Simulation summary

When LaAu2Ga2 (P4/nmm, No. 129) is calculated with r2SCAN meta-GGA, the magnetic moment per atom is 0.00 μB per atom. We ran r2SCAN meta-GGA on Tm2GeS (R-3m, No. 166) (remark: 4f moments left out) and found that its magnetic moment per atom is 0.00 μB per atom. When AgCuAl2Te4 (I-4) is calculated with r2SCAN meta-GGA, the magnetic moment per atom is 0.00 μB per atom. We ran r²SCANh on Mg15ZnC8 (F-43m, No. 216) and found that its magnetic moment per atom is 0.00 μB per atom. When ZnAl2 (P-3m1, No. 164) is calculated with r²SCAN+D4, the magnetic moment per atom is 0.00 μB per atom. When Zn2AsI (I-42d, No. 122) is calculated with r²SCAN+rVV10, the magnetic moment per atom is 0.00 μB per atom. When ZrNi5B2 (P2_1/m, No. 11) is calculated with r2SCAN meta-GGA, the magnetic moment per atom is 0.00 μB per atom. When BiCrO3 (C2/c, No. 15) is calculated with r²SCAN+rVV10, the magnetic moment per atom is 0.00 μB per atom. In the lab, it shows a saturation moment per atom of 0.01 μB (in a saturating field, approximate weak net moment of antiferromagnet, below 120 K). When MnPd5S (P4/mmm, No. 123) is calculated with r2SCAN meta-GGA, the magnetic moment per atom is 0.00 μB per atom. We ran r²SCAN+rVV10 on Ba2CdSb2 (Cmc21) and found that its magnetic moment per atom is 0.00 μB per atom. We ran r2SCAN meta-GGA on Nd2Co13Ru4 (R3m, No. 160) (remark: 4f moments left out) and found that its magnetic moment per atom is 1.39 μB per atom. When Lu2CSe (P6_3/mmc, No. 194) is calculated with r2SCAN meta-GGA, the magnetic moment per atom is 0.00 μB per atom. We ran r²SCAN+D4 on TaBSe (R-3m, No. 166) and found that its magnetic moment per atom is 0.00 μB per atom. We ran r2SCAN meta-GGA on Bi12Ta3MoO28 (P1, No. 1) and found that its magnetic moment per atom is 0.00 μB per atom. We ran r2SCAN meta-GGA on CaCuGe2 (Cmcm, No. 63) and found that its magnetic moment per atom is 0.00 μB per atom. We ran r2SCAN meta-GGA on SrCaU2O8 (R-3m, No. 166) and found that its magnetic moment per atom is 0.00 μB per atom.